Calculated properties

Task: estimate the PBEsol result for a neutral Sn vacancy (site 2 of 3) in Ba2AgZn3Sn4 (P-4m2) (30-atom cell).
Answer: mean density of states in a window of roughly ±0.4 eV centred on EF 0.310 states/eV per atom